HSEsol run on MgTi2O4 (#141) finished: density of states within about 0.4 eV of the Fermi level = 0.310 states/eV per atom
SOGGA run on Ca6NiSb2 (#189), point defect Sn_Sb, 1 in 12 finished: density of states within about 0.4 eV of the Fermi level = 0.626 states/eV per atom